First-principles data

Calculations on Cu₄OI₂ (I4̄2m, no. 121) with PET-MAD, harmonic, on a structure that the potential relaxed and DFT didn't yield a lowest zone-center optical phonon frequency (MLIP, imaginary shown as negative) of -25 1/cm, a highest Γ-point phonon frequency without LO-TO splitting (machine-learning potential) of 681 1/cm, a MLIP-predicted frequency of the softest cell-doubling mode (negative for an unstable mode) of -25 1/cm, a frequency of the most unstable phonon mode with a machine-learned interatomic potential (negative, or 0 if all modes are stable) of -25 1/cm and a maximum phonon frequency (machine-learning potential) of 681 1/cm.
Calculations on Lu₂LaN₃ (R3̄m, no. 166) with PET-MAD, harmonic, on a structure that the potential relaxed and DFT didn't yield a lowest zone-center optical phonon frequency (MLIP, imaginary shown as negative) of 56 1/cm, a highest Γ-point phonon frequency without LO-TO splitting (machine-learning potential) of 576 1/cm, a MLIP-predicted frequency of the softest cell-doubling mode (negative for an unstable mode) of 26 1/cm, a frequency of the most unstable phonon mode with a machine-learned interatomic potential (negative, or 0 if all modes are stable) of 0 1/cm, a maximum phonon frequency (machine-learning potential) of 576 1/cm and an average vibrational frequency calculated with a machine-learned force field of 274 1/cm.
With PET-OMat, harmonic, on a structure that the potential relaxed and DFT didn't, we obtain for Bi2CrSbS6 (P21/m) a lowest zone-center optical phonon frequency (MLIP, imaginary shown as negative) of 19 1/cm, a highest Γ-point phonon frequency without LO-TO splitting (machine-learning potential) of 334 1/cm, a MLIP-predicted frequency of the softest cell-doubling mode (negative for an unstable mode) of 9 1/cm, a frequency of the most unstable phonon mode with a machine-learned interatomic potential (negative, or 0 if all modes are stable) of 0 1/cm, a maximum phonon frequency (machine-learning potential) of 335 1/cm and an average vibrational frequency calculated with a machine-learned force field of 173 1/cm.
With PET-MAD, harmonic, on a structure that the potential relaxed and DFT didn't, we obtain for hafnium carbonate (Pa3̄, no. 205) a lowest zone-center optical phonon frequency (MLIP, imaginary shown as negative) of 50 1/cm, a highest Γ-point phonon frequency without LO-TO splitting (machine-learning potential) of 1565 1/cm, a MLIP-predicted frequency of the softest cell-doubling mode (negative for an unstable mode) of 38 1/cm, a frequency of the most unstable phonon mode with a machine-learned interatomic potential (negative, or 0 if all modes are stable) of 0 1/cm, a maximum phonon frequency (machine-learning potential) of 1601 1/cm and an average vibrational frequency calculated with a machine-learned force field of 567 1/cm.
With PET-MAD, harmonic, on a structure that the potential relaxed and DFT didn't, we obtain for Hf₂GeO₆ (C2/c, no. 15) a lowest zone-center optical phonon frequency (MLIP, imaginary shown as negative) of 75 1/cm, a highest Γ-point phonon frequency without LO-TO splitting (machine-learning potential) of 808 1/cm, a MLIP-predicted frequency of the softest cell-doubling mode (negative for an unstable mode) of 50 1/cm, a frequency of the most unstable phonon mode with a machine-learned interatomic potential (negative, or 0 if all modes are stable) of 0 1/cm, a maximum phonon frequency (machine-learning potential) of 854 1/cm and an average vibrational frequency calculated with a machine-learned force field of 396 1/cm.
With PET-MAD, harmonic, on a structure that the potential relaxed and DFT didn't, we obtain for Rh₂SiSe₅ (P2/m, no. 10) a lowest zone-center optical phonon frequency (MLIP, imaginary shown as negative) of 44 1/cm, a highest Γ-point phonon frequency without LO-TO splitting (machine-learning potential) of 427 1/cm, a MLIP-predicted frequency of the softest cell-doubling mode (negative for an unstable mode) of -17 1/cm, a frequency of the most unstable phonon mode with a machine-learned interatomic potential (negative, or 0 if all modes are stable) of -17 1/cm and a maximum phonon frequency (machine-learning potential) of 427 1/cm.
With PET-MAD, harmonic, on a structure that the potential relaxed and DFT didn't, we obtain for ScSi3N5 (P21/m) a lowest zone-center optical phonon frequency (MLIP, imaginary shown as negative) of 126 1/cm, a highest Γ-point phonon frequency without LO-TO splitting (machine-learning potential) of 1059 1/cm, a MLIP-predicted frequency of the softest cell-doubling mode (negative for an unstable mode) of 64 1/cm, a frequency of the most unstable phonon mode with a machine-learned interatomic potential (negative, or 0 if all modes are stable) of 0 1/cm, a maximum phonon frequency (machine-learning potential) of 1078 1/cm and an average vibrational frequency calculated with a machine-learned force field of 555 1/cm.
Calculations on PdTaY₂S₆ (P2₁/c, no. 14) with PET-MAD, harmonic, on a structure that the potential relaxed and DFT didn't yield a lowest zone-center optical phonon frequency (MLIP, imaginary shown as negative) of 40 1/cm, a highest Γ-point phonon frequency without LO-TO splitting (machine-learning potential) of 384 1/cm, a MLIP-predicted frequency of the softest cell-doubling mode (negative for an unstable mode) of 33 1/cm, a frequency of the most unstable phonon mode with a machine-learned interatomic potential (negative, or 0 if all modes are stable) of 0 1/cm, a maximum phonon frequency (machine-learning potential) of 384 1/cm and an average vibrational frequency calculated with a machine-learned force field of 189 1/cm.
Calculations on VSn₃O₅ (P2₁/c, no. 14) with PET-OMat, harmonic, on a structure that the potential relaxed and DFT didn't yield a lowest zone-center optical phonon frequency (MLIP, imaginary shown as negative) of 9 1/cm, a highest Γ-point phonon frequency without LO-TO splitting (machine-learning potential) of 691 1/cm, a MLIP-predicted frequency of the softest cell-doubling mode (negative for an unstable mode) of 2 1/cm, a frequency of the most unstable phonon mode with a machine-learned interatomic potential (negative, or 0 if all modes are stable) of 0 1/cm, a maximum phonon frequency (machine-learning potential) of 704 1/cm and an average vibrational frequency calculated with a machine-learned force field of 315 1/cm.
With a learned potential, harmonic, on a structure that the potential relaxed and DFT didn't, we obtain for Ni3PdSb3 (R-3m) a lowest zone-center optical phonon frequency (MLIP, imaginary shown as negative) of 45 1/cm, a highest Γ-point phonon frequency without LO-TO splitting (machine-learning potential) of 283 1/cm, a MLIP-predicted frequency of the softest cell-doubling mode (negative for an unstable mode) of 24 1/cm, a frequency of the most unstable phonon mode with a machine-learned interatomic potential (negative, or 0 if all modes are stable) of 0 1/cm, a maximum phonon frequency (machine-learning potential) of 289 1/cm and an average vibrational frequency calculated with a machine-learned force field of 150 1/cm.
With PET-MAD, harmonic, on a structure that the potential relaxed and DFT didn't, we obtain for Cu2MoO3 (P21/m) a lowest zone-center optical phonon frequency (MLIP, imaginary shown as negative) of -144 1/cm, a highest Γ-point phonon frequency without LO-TO splitting (machine-learning potential) of 983 1/cm, a MLIP-predicted frequency of the softest cell-doubling mode (negative for an unstable mode) of -144 1/cm, a frequency of the most unstable phonon mode with a machine-learned interatomic potential (negative, or 0 if all modes are stable) of -144 1/cm and a maximum phonon frequency (machine-learning potential) of 1020 1/cm.
Calculations on AuZn₂SbO₆ (P2/m, no. 10) with PET-MAD, harmonic, on a structure that the potential relaxed and DFT didn't yield a lowest zone-center optical phonon frequency (MLIP, imaginary shown as negative) of 65 1/cm, a highest Γ-point phonon frequency without LO-TO splitting (machine-learning potential) of 694 1/cm, a MLIP-predicted frequency of the softest cell-doubling mode (negative for an unstable mode) of 17 1/cm, a frequency of the most unstable phonon mode with a machine-learned interatomic potential (negative, or 0 if all modes are stable) of 0 1/cm, a maximum phonon frequency (machine-learning potential) of 707 1/cm and an average vibrational frequency calculated with a machine-learned force field of 351 1/cm.
With PET-MAD, harmonic, on a structure that the potential relaxed and DFT didn't, we obtain for TiPb₂O₆ (Pbcn, no. 60) a lowest zone-center optical phonon frequency (MLIP, imaginary shown as negative) of 54 1/cm, a highest Γ-point phonon frequency without LO-TO splitting (machine-learning potential) of 714 1/cm, a MLIP-predicted frequency of the softest cell-doubling mode (negative for an unstable mode) of 31 1/cm, a frequency of the most unstable phonon mode with a machine-learned interatomic potential (negative, or 0 if all modes are stable) of 0 1/cm, a maximum phonon frequency (machine-learning potential) of 714 1/cm and an average vibrational frequency calculated with a machine-learned force field of 330 1/cm.
Calculations on NiV2O5 (C2/c) with PET-OMat, harmonic, on a structure that the potential relaxed and DFT didn't yield a lowest zone-center optical phonon frequency (MLIP, imaginary shown as negative) of 155 1/cm, a highest Γ-point phonon frequency without LO-TO splitting (machine-learning potential) of 778 1/cm, a MLIP-predicted frequency of the softest cell-doubling mode (negative for an unstable mode) of 90 1/cm, a frequency of the most unstable phonon mode with a machine-learned interatomic potential (negative, or 0 if all modes are stable) of 0 1/cm, a maximum phonon frequency (machine-learning potential) of 853 1/cm and an average vibrational frequency calculated with a machine-learned force field of 378 1/cm.
Calculations on CaNiMoO₆ (P1̄, no. 2) with PET-OMat, harmonic, on a structure that the potential relaxed and DFT didn't yield a lowest zone-center optical phonon frequency (MLIP, imaginary shown as negative) of 11 1/cm, a highest Γ-point phonon frequency without LO-TO splitting (machine-learning potential) of 844 1/cm, a MLIP-predicted frequency of the softest cell-doubling mode (negative for an unstable mode) of 6 1/cm, a frequency of the most unstable phonon mode with a machine-learned interatomic potential (negative, or 0 if all modes are stable) of 0 1/cm, a maximum phonon frequency (machine-learning potential) of 869 1/cm and an average vibrational frequency calculated with a machine-learned force field of 355 1/cm.
With PET-OMat, harmonic, on a structure that the potential relaxed and DFT didn't, we obtain for Ti₃Mg₂ (C2/m, no. 12) a lowest zone-center optical phonon frequency (MLIP, imaginary shown as negative) of 13 1/cm, a highest Γ-point phonon frequency without LO-TO splitting (machine-learning potential) of 301 1/cm, a MLIP-predicted frequency of the softest cell-doubling mode (negative for an unstable mode) of 4 1/cm, a frequency of the most unstable phonon mode with a machine-learned interatomic potential (negative, or 0 if all modes are stable) of 0 1/cm, a maximum phonon frequency (machine-learning potential) of 306 1/cm and an average vibrational frequency calculated with a machine-learned force field of 174 1/cm.
With PET-MAD, harmonic, on a structure that the potential relaxed and DFT didn't, we obtain for Ga₂InHf (I4/mmm, no. 139) a lowest zone-center optical phonon frequency (MLIP, imaginary shown as negative) of 62 1/cm, a highest Γ-point phonon frequency without LO-TO splitting (machine-learning potential) of 193 1/cm, a MLIP-predicted frequency of the softest cell-doubling mode (negative for an unstable mode) of 36 1/cm, a frequency of the most unstable phonon mode with a machine-learned interatomic potential (negative, or 0 if all modes are stable) of 0 1/cm, a maximum phonon frequency (machine-learning potential) of 199 1/cm and an average vibrational frequency calculated with a machine-learned force field of 123 1/cm.
Calculations on RuTlO₄ (P2₁/c, no. 14) with PET-OMat, harmonic, on a structure that the potential relaxed and DFT didn't yield a lowest zone-center optical phonon frequency (MLIP, imaginary shown as negative) of 30 1/cm, a highest Γ-point phonon frequency without LO-TO splitting (machine-learning potential) of 689 1/cm, a MLIP-predicted frequency of the softest cell-doubling mode (negative for an unstable mode) of 18 1/cm, a frequency of the most unstable phonon mode with a machine-learned interatomic potential (negative, or 0 if all modes are stable) of 0 1/cm, a maximum phonon frequency (machine-learning potential) of 689 1/cm and an average vibrational frequency calculated with a machine-learned force field of 311 1/cm.
Calculations on Lu₂Sr₂O₅ (Pbam, no. 55) with PET-MAD, harmonic, on a structure that the potential relaxed and DFT didn't yield a lowest zone-center optical phonon frequency (MLIP, imaginary shown as negative) of 53 1/cm, a highest Γ-point phonon frequency without LO-TO splitting (machine-learning potential) of 568 1/cm, a MLIP-predicted frequency of the softest cell-doubling mode (negative for an unstable mode) of 30 1/cm, a frequency of the most unstable phonon mode with a machine-learned interatomic potential (negative, or 0 if all modes are stable) of 0 1/cm, a maximum phonon frequency (machine-learning potential) of 570 1/cm and an average vibrational frequency calculated with a machine-learned force field of 264 1/cm.
Calculations on VLu₂O₅ (Pnma, no. 62) with PET-OMat, harmonic, on a structure that the potential relaxed and DFT didn't yield a lowest zone-center optical phonon frequency (MLIP, imaginary shown as negative) of 69 1/cm, a highest Γ-point phonon frequency without LO-TO splitting (machine-learning potential) of 882 1/cm, a MLIP-predicted frequency of the softest cell-doubling mode (negative for an unstable mode) of 40 1/cm, a frequency of the most unstable phonon mode with a machine-learned interatomic potential (negative, or 0 if all modes are stable) of 0 1/cm, a maximum phonon frequency (machine-learning potential) of 882 1/cm and an average vibrational frequency calculated with a machine-learned force field of 341 1/cm.
With PET-MAD, harmonic, on a structure that the potential relaxed and DFT didn't, we obtain for Ag3Sn5Bi2 (P3m1) a lowest zone-center optical phonon frequency (MLIP, imaginary shown as negative) of 3 1/cm, a highest Γ-point phonon frequency without LO-TO splitting (machine-learning potential) of 183 1/cm, a MLIP-predicted frequency of the softest cell-doubling mode (negative for an unstable mode) of -19 1/cm, a frequency of the most unstable phonon mode with a machine-learned interatomic potential (negative, or 0 if all modes are stable) of -19 1/cm and a maximum phonon frequency (machine-learning potential) of 185 1/cm.
Calculations on ZnPd2SiO5 (P2221) with PET-MAD, harmonic, on a structure that the potential relaxed and DFT didn't yield a lowest zone-center optical phonon frequency (MLIP, imaginary shown as negative) of 17 1/cm, a highest Γ-point phonon frequency without LO-TO splitting (machine-learning potential) of 1164 1/cm, a MLIP-predicted frequency of the softest cell-doubling mode (negative for an unstable mode) of 8 1/cm, a frequency of the most unstable phonon mode with a machine-learned interatomic potential (negative, or 0 if all modes are stable) of 0 1/cm, a maximum phonon frequency (machine-learning potential) of 1164 1/cm and an average vibrational frequency calculated with a machine-learned force field of 412 1/cm.
Calculations on In₂AsN (P2₁, no. 4) with PET-MAD, harmonic, on a structure that the potential relaxed and DFT didn't yield a lowest zone-center optical phonon frequency (MLIP, imaginary shown as negative) of 17 1/cm, a highest Γ-point phonon frequency without LO-TO splitting (machine-learning potential) of 581 1/cm, a MLIP-predicted frequency of the softest cell-doubling mode (negative for an unstable mode) of 8 1/cm, a frequency of the most unstable phonon mode with a machine-learned interatomic potential (negative, or 0 if all modes are stable) of 0 1/cm, a maximum phonon frequency (machine-learning potential) of 601 1/cm and an average vibrational frequency calculated with a machine-learned force field of 232 1/cm.
With PET-OMat, harmonic, on a structure that the potential relaxed and DFT didn't, we obtain for CoMgTe₃ (Pmn2₁, no. 31) a lowest zone-center optical phonon frequency (MLIP, imaginary shown as negative) of -31 1/cm, a highest Γ-point phonon frequency without LO-TO splitting (machine-learning potential) of 267 1/cm, a MLIP-predicted frequency of the softest cell-doubling mode (negative for an unstable mode) of -33 1/cm, a frequency of the most unstable phonon mode with a machine-learned interatomic potential (negative, or 0 if all modes are stable) of -33 1/cm and a maximum phonon frequency (machine-learning potential) of 284 1/cm.